According to HSE06 ΔSCF on r2SCAN+rVV10 geometries, a C atom (bonded to 3 H and C; one of 3 alike) of intact adsorbed (3-aminopropyl)triethoxysilane on a-Al2O3 (7.2 OH/nm²) (adsorbed at a surface density of 0.45 × 10¹⁴ per cm²) (remark: its lab check passed, but had no case like this; one small patch, and a learned potential made the glass; the surface is metastable, as it has a lower form) has a C 1s binding energy (referenced to the vacuum level of the adsorbate-free surface, calibrated to one measured line) of 290.37 eV.

At the r2SCAN ΔSCF on r2SCAN+rVV10 geometries level, a C atom (bonded to O and 3 C) of intact adsorbed tBuOH on clean Cu(111) (adsorbed at a surface density of 1.14 × 10¹⁴ per cm²) (remark: its lab check passed, but had no case like this; the hole is probably overscreened in this small cell) shows a binding energy of the C 1s photoemission line (zero at the Fermi level, calibrated using one measured line) of 286.93 eV.

At the PBEsol ΔSCF on r2SCAN+rVV10 geometries level, a C atom (in C3H7O; bonded to H, O and 2 C) of reacted iPrOH (split into C3H7O (on Si) and H (on N)) on clean β-Si3N4(0001) surface (adsorbed at a surface density of 0.67 × 10¹⁴ per cm²) (remark: its lab check passed, but had no case like this; the surface is metastable, as it has a lower form; other products may be lower) shows a C 1s binding energy (referenced to the vacuum level of the adsorbate-free surface, calibrated to one measured line) of 291.60 eV.

According to HSE06 ΔSCF on r2SCAN+rVV10 geometries, a C atom (bonded to 3 C and Al; one of 3 alike) of intact adsorbed Al(tBu)3 on hydroxylated α-cristobalite SiO2(101) (single silanols, 4.9 OH/nm²) (adsorbed at a surface density of 0.61 × 10¹⁴ per cm²) (remark: its lab check passed, but had no case like this) has a C 1s binding energy (referenced to the vacuum level of the adsorbate-free surface, calibrated to one measured line) of 288.64 eV.

At the r2SCAN ΔSCF on r2SCAN+rVV10 geometries level, a C atom (in C10H8Mg; bonded to H, 2 C and Mg; one of 5 alike) of reacted MgCp2 (split into C10H8Mg (on Ta) and 2 × H (on Ta)) on clean Ta(110) (adsorbed at a surface density of 0.81 × 10¹⁴ per cm²) (remark: its lab check passed, but had no case like this; other products may be lower) shows a binding energy of the C 1s photoemission line (zero at the Fermi level, calibrated using one measured line) of 284.42 eV.

At the RPBE ΔSCF on r2SCAN+rVV10 geometries level, a C atom (bonded to O and Co; one of 2 alike) of intact adsorbed Co(CO)3(NO) on Ir(111), with a quarter layer of O in fcc hollows (2×2) (coverage 0.98 per nm²) (remark: its lab check passed, but had no case like this; partly dissociated, with a bond stretched by over 18%; at best metastable, as a reacted form is lower) shows a binding energy of the C 1s photoemission line (zero at the Fermi level, calibrated using one measured line) of 285.87 eV.

According to r2SCAN ΔSCF on r2SCAN+rVV10 geometries, a C atom (in C2H5; bonded to 2 H and C, and to Hf of the surface) of reacted AlEt3 (split into C4H10Al (on Hf and O) and C2H5 (on Hf)) on clean monoclinic HfO2(001) surface (adsorbed at a surface density of 0.95 × 10¹⁴ per cm²) (remark: its lab check passed, but had no case like this; the surface is metastable, as it has a lower form; other products may be lower) has a C 1s binding energy (referenced to the vacuum level of the adsorbate-free surface, calibrated to one measured line) of 288.47 eV.

According to HSE06 ΔSCF on r2SCAN+rVV10 geometries, a C atom (in C4H10Al; bonded to 3 H and C; one of 2 alike) of the adsorbed product of the step O-H* + AlEt3 → O-AlEt2* + C2H6 on hydroxylated hexagonal La2O3(0001), with 10.0 OH per nm² (coverage 0.83 per nm²) (remark: its lab check passed, but had no case like this; one of several forms of this termination; the surface is metastable, as it has a lower form; the product may have lower forms; a little less sure, as it converged slowly) has a C 1s binding energy (referenced to the vacuum level of the adsorbate-free surface, calibrated to one measured line) of 288.82 eV.

According to r2SCAN ΔSCF on r2SCAN+rVV10 geometries, a C atom (in CH3; bonded to 3 H, and to Ti of the surface; one of 2 alike) of the adsorbed product of the step AlMe2* → AlMe* + Me* (earlier: AlMe3 monomer dissociates at its bond to Me) on clean anatase TiO2(101) (adsorbed at a surface density of 0.86 × 10¹⁴ per cm²) (remark: its lab check passed, but had no case like this; the product may have lower forms) has a C 1s binding energy (referenced to the vacuum level of the adsorbate-free surface, calibrated to one measured line) of 287.94 eV.

At the PBEsol ΔSCF on r2SCAN+rVV10 geometries level, a C atom (bonded to 3 H and C; one of 4 alike) of intact adsorbed Zr(NEtMe)4 on bare Si(100), with buckled dimers (p(2×2)) (coverage 0.42 per nm²) (remark: its lab check passed, but had no case like this; partly dissociated, with a bond stretched by over 18%) shows a C 1s binding energy (referenced to the vacuum level of the adsorbate-free surface, calibrated to one measured line) of 290.27 eV.

According to PBEsol ΔSCF on r2SCAN+rVV10 geometries, a C atom (in CO; bonded to O, and to Al of the surface; one of 2 alike) of the adsorbed product of the step W(CO)5* → W(CO)4* + CO* (earlier: W(CO)6 dissociates at its bond to CO) on clean Al(111) (adsorbed at a surface density of 0.91 × 10¹⁴ per cm²) (remark: its lab check passed, but had no case like this; the product may have lower forms) has a binding energy of the C 1s photoemission line (zero at the Fermi level, calibrated using one measured line) of 285.81 eV.

At the r2SCAN ΔSCF on r2SCAN+rVV10 geometries level, a C atom (in C9H17N2Zr; bonded to H, 2 C and Zr; one of 5 alike) of the adsorbed product of the step O-H* + ZrCp(NMe2)3 → O-Zr(C5H5)(NMe2)2* + HNMe2 on Ge(100)-(2×1) slab with one OH at the same end of every dimer in a row and one H at the opposite end (adsorbed at a surface density of 0.78 × 10¹⁴ per cm²) (remark: its lab check passed, but had no case like this; the product may have lower forms) shows a C 1s binding energy (referenced to the vacuum level of the adsorbate-free surface, calibrated to one measured line) of 289.36 eV.

At the PBEsol ΔSCF on r2SCAN+rVV10 geometries level, a C atom (bonded to 3 H and C; one of 6 alike) of intact adsorbed W(NtBu)2(NMe2)2 on bare NiSi (010) substrate (Pnma axes, b < a, c) (adsorbed at a surface density of 0.44 × 10¹⁴ per cm²) (remark: its lab check passed, but had no case like this; the thin slab distorts; the surface is metastable, as it has a lower form; partly dissociated, with a bond stretched by over 18%; a charge-transfer final state, so the main line may lie higher) shows a binding energy of the C 1s photoemission line (zero at the Fermi level, calibrated using one measured line) of 285.12 eV.

At the HSE06 ΔSCF on r2SCAN+rVV10 geometries level, a C atom (in C2F3O2; bonded to 3 F and C) of the adsorbed product of the step OH* + CF3COOH → O2CCF3* + H2O on hydroxylated rutile SnO2(110) (OH_t 4.7 nm⁻², OH_br 4.7 nm⁻²) (adsorbed at a surface density of 0.78 × 10¹⁴ per cm²) (remark: its lab check passed, but had no case like this; the product may have lower forms) shows a C 1s binding energy (referenced to the vacuum level of the adsorbate-free surface, calibrated to one measured line) of 297.52 eV.

At the PBEsol ΔSCF on r2SCAN+rVV10 geometries level, a C atom (bonded to 3 H and C) of intact adsorbed EtOH on bare wurtzite ZnO(10-10) (coverage 0.75 per nm²) shows a C 1s binding energy (referenced to the vacuum level of the adsorbate-free surface, calibrated to one measured line) of 290.16 eV.

At the PBEsol ΔSCF on r2SCAN+rVV10 geometries level, a C atom (bonded to H and 2 C, and to Ru of the surface; one of 2 alike) of intact adsorbed RuCp2 on clean (110) surface of RuAl (adsorbed at a surface density of 1.00 × 10¹⁴ per cm²) (remark: its lab check passed, but had no case like this; partly dissociated, with a bond stretched by over 18%; at best metastable, as a reacted form is lower) shows a binding energy of the C 1s photoemission line (zero at the Fermi level, calibrated using one measured line) of 284.05 eV.

At the HSE06 ΔSCF on r2SCAN+rVV10 geometries level, a C atom (in C5H7O2; bonded to 3 H and C; one of 2 alike) of reacted acetylacetone (enol) (split into C5H7O2 (on Zr) and H (on O)) on hydroxylated monoclinic ZrO2(001) surface (7.5 bridging OH/nm²) (adsorbed at a surface density of 0.93 × 10¹⁴ per cm²) (remark: its lab check passed, but had no case like this; other products may be lower) shows a C 1s binding energy (referenced to the vacuum level of the adsorbate-free surface, calibrated to one measured line) of 289.86 eV.

According to PBEsol ΔSCF on r2SCAN+rVV10 geometries, a C atom (bonded to 3 H and N; one of 8 alike) of intact adsorbed Hf(NMe2)4 on AlN(10-10), with one NH2 on each top Al and one H on each top N (coverage 1.08 per nm²) (remark: its lab check passed, but had no case like this) has a C 1s binding energy (referenced to the vacuum level of the adsorbate-free surface, calibrated to one measured line) of 289.42 eV.